crystal	case	method	platinum–oxygen distance for the bond that the reaction cleaves [Å]	Mayer bond index of the Pt-O bond that the reaction cleaves	silicon–chlorine distance for the bond that the reaction cleaves [Å]	Mayer bond index of the Si-Cl bond that the reaction cleaves	Pt-Cl bond distance (bond that forms during the reaction) [Å]	Pt-Cl Mayer bond order (bond formed by the reaction)
an intermediate of the gas-phase ligand exchange Pt(acac)2 + SiCl4 → Pt(acac)Cl + SiCl3OC(CH3)(CHC(CH3)(O))	singlet, with both the old and the new bonds; acac: acetylacetonate	ωB97X-D3(BJ)	2.07	0.38	2.32	0.68	2.29	0.66